Calculated properties

We ran rev-vdW-DF2 on GeSe (I4/mmm) and found that its reflectance R at λ = 589 nm is 75.92 %, its extinction coefficient at 589 nm is 6.705, its 193 nm refractive index is 1.171 and its extinction coefficient at 193 nm is 1.254. In experiments on GeSe (Pnma), the refractive index is 4.25 (at 589 nm). We ran PBEsol on orthorhombic Mn5V3 (Cmmm) (at the lattice parameters of Mo5V3) (remark: doubtful) and found that its reflectance R at λ = 589 nm is 54.22 %, its 589 nm refractive index is 3.854, its extinction coefficient at 589 nm is 3.180, its 193 nm refractive index is 1.172 and its extinction coefficient at 193 nm is 2.105. We ran PBEsol on In8As7Sb (R3) and found that its reflectance R at λ = 589 nm is 51.21 %, its 589 nm refractive index is 4.607, its extinction coefficient at 589 nm is 2.517, its 193 nm refractive index is 0.901 and its extinction coefficient at 193 nm is 2.315. We ran PBEsol on orthorhombic Ta3C (Cmcm) and found that its reflectance R at λ = 589 nm is 52.76 % and its 193 nm refractive index is 2.152. When tetragonal MgPdAu6 (I4/mmm) (-0.8% biaxial strain parallel to (001)) is calculated with PBEsol, the reflectance R at λ = 589 nm is 61.11 %, the 589 nm refractive index is 1.848, the extinction coefficient at 589 nm is 3.301, the 193 nm refractive index is 1.486 and the extinction coefficient at 193 nm is 1.532. We ran PBEsol on orthorhombic FePtO3 (Cmmm) and found that its reflectance R at λ = 589 nm is 35.03 %, its 589 nm refractive index is 3.054, its extinction coefficient at 589 nm is 1.538, its 193 nm refractive index is 1.800 and its extinction coefficient at 193 nm is 1.534. We ran PBEsol on CrB-type niobium monoboride and found that its reflectance R at λ = 589 nm is 53.15 %, its 589 nm refractive index is 3.232, its extinction coefficient at 589 nm is 3.112, its 193 nm refractive index is 2.032 and its extinction coefficient at 193 nm is 2.397. When cubic SnTiH6 (Fm-3m) is calculated with PBEsol, the reflectance R at λ = 589 nm is 9.143 %, the 589 nm refractive index is 1.700, the extinction coefficient at 589 nm is 0.441, the 193 nm refractive index is 0.905 and the extinction coefficient at 193 nm is 1.656. We ran BEEF-vdW on rhombohedral BaNiCl6 (R-3m) (under 4 GPa pressure) and found that its reflectance R at λ = 589 nm is 25.67 %, its 589 nm refractive index is 1.452, its extinction coefficient at 589 nm is 1.342, its 193 nm refractive index is 2.140 and its extinction coefficient at 193 nm is 0.201. When orthorhombic LiMnPO (Pmma) is calculated with r2SCAN, the reflectance R at λ = 589 nm is 41.36 %, the 589 nm refractive index is 3.812, the extinction coefficient at 589 nm is 1.687, the 193 nm refractive index is 1.319 and the extinction coefficient at 193 nm is 1.309. When tetragonal Ti5Mn3 (P4/mmm) is calculated with PBEsol, the reflectance R at λ = 589 nm is 61.17 %, the 589 nm refractive index is 4.617, the extinction coefficient at 589 nm is 4.001, the 193 nm refractive index is 0.626 and the extinction coefficient at 193 nm is 2.278. When tetragonal TiW2Mn (P4/nmm) (+1.2% biaxial strain parallel to (001)) is calculated with PBEsol, the reflectance R at λ = 589 nm is 59.54 %, the 589 nm refractive index is 4.211, the extinction coefficient at 589 nm is 3.805, the 193 nm refractive index is 1.038 and the extinction coefficient at 193 nm is 3.044.